HSE06 predicts that a N–F defect pair (N_O–F_O) in α-alumina (charge -1, spin 1/2, about C1 symmetry, nucleus: O with 4 Al at 1.86 to 1.90 Å, 1.87 Å from the atom with the most spin) (remark: this charge is never the stable one) has a ¹⁷O principal hyperfine coupling constant (smallest in magnitude) of -101 MHz, a ¹⁷O HFC principal value Aii (second largest in magnitude) of -102 MHz, a principal component of A(¹⁷O) with the largest absolute value of -122 MHz and a core-polarization contribution to the ¹⁷O isotropic hyperfine coupling constant of 3.35 MHz. HSE06 predicts that Sc on Hf's site next to Ta on Hf's site in HfZrO4 in Pc (polar orthorhombic phase, Hf and Zr in alternate (001) planes, charge -1, spin 1/2, about C1 symmetry, nucleus: O with 1 Ta at 2.05 Å, 2 Zr at 2.10 to 2.20 Å and 1 Sc at 2.39 Å, 2.05 Å from the atom with the most spin) has a ¹⁷O principal hyperfine coupling constant (smallest in magnitude) of -2.47 MHz, a ¹⁷O HFC principal value Aii (second largest in magnitude) of 4.53 MHz, a principal component of A(¹⁷O) with the largest absolute value of 6.17 MHz and a core-polarization contribution to the ¹⁷O isotropic hyperfine coupling constant of 0.14 MHz.